Calculated properties

crystal & symmetry & case & method & remark & result \\
\hline
the reaction cyclo[CCHCHCHCHCH]* → cyclo[CCCHCHCHCH]* + H* on Rh(211) & - & - & r²SCAN+rVV10//rev-vdW-DF2 & not checked against measurements; the slab's lower magnetic state isn't used & ΔEr (each adsorbed species calculated separately) 0.21 eV \\
0.25 ML O(hcp)/Ru(0001)-(2×2) & - & C atom (bonded to 3 H and O) of intact adsorbed MeOH, adsorbed at a surface density of 0.99 × 10¹⁴ per cm² & RPBE ΔSCF on r²SCAN+rVV10 geometries & not checked against measurements & core-level C 1s binding-energy shift (relative to C bonded to 3 H and O in gaseous MeOH, after adding the adsorbate-free surface's work function) -1.11 eV \\
iridium & Fm3̄m, no. 225 & interstitial carbon paired with off-centre substitutional oxygen on the iridium site, 108-atom host supercell, solutes separated by 4.39 Å, no host atom adjacent to both, 6 iridium atoms around C and 3 around O & r²SCAN & - & displacement of O from the ideal lattice site 1.12 Å \\
gaseous BaS & - & name: barium monosulfide & ωB97X-D3(BJ) & - & d(Ba–S) 2.465 Å \\